* Ni6PdAl intermetallic (space group P4/mmm): DFT (r2SCAN) occupation n_3d per Ni atom 8.8, occupied Ni 3d band centre relative to EF -2.05 eV, occupation n_4d per Pd atom 9.3, occupied Pd 4d band centre relative to EF -3.62 eV, occupation n_3p per Al atom 2.5, occupied Al 3p band centre relative to EF -4.34 eV
* gallium tin oxide (Ga4SnO7) (space group Pmn21): DFT (r2SCAN) occupation n_4s per Ga atom 0.5, barycentre of the filled part of the Ga 4s band referenced to the valence band edge Ev -6.22 eV, occupation n_4p per Ga atom 0.8, barycentre of the filled part of the Ga 4p band referenced to the valence band edge Ev -3.90 eV, occupation n_5s per Sn atom 1.6, barycentre of the filled part of the Sn 5s band referenced to the valence band edge Ev -3.43 eV
* LaCeMn2Sb2O2 (space group P4mm): DFT (r2SCAN) occupation n_5d per La atom 1.4, barycentre of the filled part of the La 5d band referenced to the valence band edge Ev -4.59 eV, occupation n_4f per La atom 0.2, barycentre of the filled part of the La 4f band referenced to the valence band edge Ev -3.71 eV, occupation n_5d per Ce atom 1.4, barycentre of the filled part of the Ce 5d band referenced to the valence band edge Ev -4.60 eV
* Au4ZnSn intermetallic (space group P2/m): DFT (r2SCAN) occupation n_5p per Sn atom 2.7, occupied Sn 5p band centre relative to EF -4.26 eV
* ZrVAg (space group P4/nmm): DFT (r2SCAN) occupation n_4d per Zr atom 3.2, occupied Zr 4d band centre relative to EF -1.58 eV, occupation n_3d per V atom 3.9, occupied V 3d band centre relative to EF -1.54 eV, occupation n_4d per Ag atom 9.8, occupied Ag 4d band centre relative to EF -4.99 eV
* SrPt2Al9 intermetallic (space group I41/amd): DFT (r2SCAN) occupation n_5d per Pt atom 9.0, occupied Pt 5d band centre relative to EF -4.88 eV, occupation n_3p per Al atom 2.3, occupied Al 3p band centre relative to EF -4.31 eV
* thallium lanthanum bromide (Tl5LaBr8) (space group I-4): r2SCAN+rVV10 occupation n_6s per Tl atom 1.9, barycentre of the filled part of the Tl 6s band referenced to the valence band edge Ev -3.54 eV, occupation n_6p per Tl atom 0.8, occupation n_5d per La atom 1.6, occupation n_4f per La atom 0.2, barycentre of the filled part of the La 4f band referenced to the valence band edge Ev -1.49 eV
* vanadium nickel arsenide (V2Ni8As) (space group C2/m): DFT (r2SCAN) occupation n_3d per V atom 3.9, occupied V 3d band centre relative to EF -2.47 eV, occupation n_3d per Ni atom 8.8, occupied Ni 3d band centre relative to EF -2.20 eV, occupation n_4s per As atom 1.7, occupied As 4s band centre relative to EF -12.57 eV
* CaMnOS (space group Pnma): DFT (r2SCAN) occupation n_3d per Mn atom 5.3, barycentre of the filled part of the Mn 3d band referenced to the valence band edge Ev -1.96 eV, occupation n_2p per O atom 5.3, barycentre of the filled part of the O 2p band referenced to the valence band edge Ev -3.54 eV, occupation n_3p per S atom 5.3, barycentre of the filled part of the S 3p band referenced to the valence band edge Ev -2.75 eV
* KMg(NH)(NH2) (space group Pnma): DFT (r2SCAN) occupation n_3p per K atom 6.0, barycentre of the filled part of the K 3p band referenced to the valence band edge Ev -13.41 eV, occupation n_2p per N atom 4.7, barycentre of the filled part of the N 2p band referenced to the valence band edge Ev -2.44 eV, occupation n_1s per H atom 0.4, barycentre of the filled part of the H 1s band referenced to the valence band edge Ev -5.81 eV
* Sc4Ni2RuGa (space group R-3m): DFT (r2SCAN) occupation n_3d per Sc atom 1.9, occupied Sc 3d band centre relative to EF -2.05 eV, occupation n_3d per Ni atom 8.8, occupied Ni 3d band centre relative to EF -2.04 eV, occupation n_4d per Ru atom 7.6, occupied Ru 4d band centre relative to EF -2.17 eV
* SrIrInSn intermetallic (space group R3m): DFT (r2SCAN) occupation n_5d per Ir atom 8.3, occupied Ir 5d band centre relative to EF -2.26 eV, occupation n_5s per In atom 1.3, occupied In 5s band centre relative to EF -5.47 eV, occupation n_5p per In atom 2.2, occupied In 5p band centre relative to EF -2.65 eV
* rubidium bismuth fluoride (Rb2BiF5) (space group Pnma): DFT (r2SCAN) occupation n_4p per Rb atom 6.0, barycentre of the filled part of the Rb 4p band referenced to the valence band edge Ev -8.20 eV, occupation n_6s per Bi atom 1.9, barycentre of the filled part of the Bi 6s band referenced to the valence band edge Ev -7.29 eV, occupation n_6p per Bi atom 1.0, barycentre of the filled part of the Bi 6p band referenced to the valence band edge Ev -3.91 eV
* barium palladium bismuth phosphide (Ba2Pd6BiP) (space group Pmmn): DFT (r2SCAN) occupation n_5p per Ba atom 6.0, occupied Ba 5p band centre relative to EF -13.40 eV, occupation n_4d per Pd atom 9.4, occupied Pd 4d band centre relative to EF -2.62 eV, occupation n_6s per Bi atom 1.7, occupied Bi 6s band centre relative to EF -11.24 eV
* Sc2Ge (space group P4/nmm): DFT (r2SCAN) occupation n_3d per Sc atom 1.8, occupied Sc 3d band centre relative to EF -1.46 eV, occupation n_4s per Ge atom 1.4, occupied Ge 4s band centre relative to EF -8.52 eV, occupation n_4p per Ge atom 3.5, occupied Ge 4p band centre relative to EF -2.31 eV
* C4H5N5O2 (space group P21/c): r2SCAN+rVV10 occupation n_2p per N atom 3.5, barycentre of the filled part of the N 2p band referenced to the valence band edge Ev -3.89 eV
* Sc3Ni8Sn (space group P3m1): DFT (r2SCAN) occupation n_5p per Sn atom 3.1, occupied Sn 5p band centre relative to EF -4.15 eV
* strontium bismuth gallium selenide (Sr2BiGaSe5) (space group Cmc21): r2SCAN+rVV10 occupation n_6s per Bi atom 2.0, barycentre of the filled part of the Bi 6s band referenced to the valence band edge Ev -9.98 eV, occupation n_6p per Bi atom 2.3, occupation n_4s per Ga atom 1.1, barycentre of the filled part of the Ga 4s band referenced to the valence band edge Ev -7.04 eV, occupation n_4p per Ga atom 1.8
* barium lanthanum bismuth oxide (Ba2LaBiO6) (space group Fm-3m): DFT (r2SCAN) occupation n_6s per Bi atom 1.0, barycentre of the filled part of the Bi 6s band referenced to the valence band edge Ev -7.77 eV, occupation n_6p per Bi atom 1.1, barycentre of the filled part of the Bi 6p band referenced to the valence band edge Ev -3.32 eV, occupation n_2p per O atom 5.0, barycentre of the filled part of the O 2p band referenced to the valence band edge Ev -1.34 eV
* LaZn9Al2 (space group I41/amd): DFT (r2SCAN) occupation n_5d per La atom 3.0, occupied La 5d band centre relative to EF -2.66 eV, occupation n_4f per La atom 0.2, occupied La 4f band centre relative to EF -1.45 eV, occupation n_3d per Zn atom 10, occupied Zn 3d band centre relative to EF -8.04 eV
* Li2PuCl6 (space group P42/mnm): r2SCAN+U occupation n_6d per Pu atom 2.2, occupation n_5f per Pu atom 4.8, barycentre of the filled part of the Pu 5f band referenced to the valence band edge Ev -1.65 eV, occupation n_3p per Cl atom 5.4, barycentre of the filled part of the Cl 3p band referenced to the valence band edge Ev -1.48 eV
* Ba(OH)Br (space group Pnma): DFT (r2SCAN) occupation n_4p per Br atom 5.8, barycentre of the filled part of the Br 4p band referenced to the valence band edge Ev -1.00 eV
* SrCu6Sn2 intermetallic (space group P4/mmm): DFT (r2SCAN) occupation n_3d per Cu atom 9.8, occupied Cu 3d band centre relative to EF -2.97 eV, occupation n_5s per Sn atom 1.6, occupied Sn 5s band centre relative to EF -7.70 eV, occupation n_5p per Sn atom 3.5, occupied Sn 5p band centre relative to EF -2.78 eV
* sodium cadmium chloride (NaCd2Cl5) (space group Cmcm): r2SCAN+rVV10 occupation n_4d per Cd atom 10, barycentre of the filled part of the Cd 4d band referenced to the valence band edge Ev -6.80 eV, occupation n_3p per Cl atom 5.7, barycentre of the filled part of the Cl 3p band referenced to the valence band edge Ev -1.61 eV
* rubidium gallium aluminum sulfide (Rb2GaAlS4) (space group Fddd): r2SCAN+rVV10 occupation n_3p per S atom 4.9, barycentre of the filled part of the S 3p band referenced to the valence band edge Ev -1.68 eV
* BaSr3Sb3 (space group P213): r2SCAN+rVV10 occupation n_5p per Ba atom 6.0, occupied Ba 5p band centre relative to EF -13.03 eV, occupation n_5s per Sb atom 1.8, occupied Sb 5s band centre relative to EF -7.87 eV, occupation n_5p per Sb atom 4.8, occupied Sb 5p band centre relative to EF -0.96 eV
* In5Ga4Sn2 (space group C2/m): DFT (r2SCAN) occupation n_5s per In atom 1.3, occupied In 5s band centre relative to EF -4.66 eV, occupation n_5p per In atom 1.7, occupied In 5p band centre relative to EF -3.63 eV, occupation n_4s per Ga atom 1.2, occupied Ga 4s band centre relative to EF -5.74 eV
* Tb3Co3Ga intermetallic (space group Cmcm): DFT (r2SCAN) occupation n_4p per Ga atom 2.5, occupied Ga 4p band centre relative to EF -2.60 eV
* La2SeCl2 (space group R-3m): r2SCAN+rVV10 occupation n_5d per La atom 1.9, occupied La 5d band centre relative to EF -3.47 eV, occupation n_4f per La atom 0.2, occupied La 4f band centre relative to EF -2.65 eV, occupation n_4p per Se atom 4.3, occupied Se 4p band centre relative to EF -4.65 eV
* C12H10CuIN4 (space group P-1): r2SCAN+rVV10 occupation n_3d per Cu atom 9.7, barycentre of the filled part of the Cu 3d band referenced to the valence band edge Ev -0.79 eV, occupation n_2p per C atom 2.6, barycentre of the filled part of the C 2p band referenced to the valence band edge Ev -6.17 eV, occupation n_2p per N atom 3.2, barycentre of the filled part of the N 2p band referenced to the valence band edge Ev -6.48 eV
* Ra(NH3)2(BH4)2 (space group Pnc2): r2SCAN+rVV10 occupation n_2p per B atom 2.9, barycentre of the filled part of the B 2p band referenced to the valence band edge Ev -1.12 eV, occupation n_2p per N atom 4.4, barycentre of the filled part of the N 2p band referenced to the valence band edge Ev -3.40 eV, occupation n_1s per H atom 0.8, barycentre of the filled part of the H 1s band referenced to the valence band edge Ev -3.04 eV
* Yb4Ni6Al23 intermetallic (space group C2/m): DFT (r2SCAN) occupation n_3p per Al atom 2.1, occupied Al 3p band centre relative to EF -3.70 eV